compound  space group  functional  ΔEf [eV/atom]
trigonal VTaB2C  P3m1  r²SCAN  -0.7